First-principles data

When the reaction Hf(NMe2)4 → C8H23HfN4* + H* (by C-H scission, on the surface's metal atoms; Hf(NMe2)4 = tetrakis(dimethylamido)hafnium) at a full inhibitor layer of butanethiol (bound by BuSH → C4H9S* + ½ H2; 5.3 per nm²), less one molecule per cell, on W(110), with half a layer of O in threefold hollows (2×1) (1.70 nm² cell) is calculated with r2SCAN+rVV10 (remark: the reference layer relaxed to a lower form), the Bader atomic charge of the W atom taking part in the reaction, at the transition state is 0.56 e, the Bader atomic charge of the C atom taking part in the reaction, at the transition state is 0.55 e and the Bader atomic charge of the H atom taking part in the reaction, at the transition state is -0.29 e.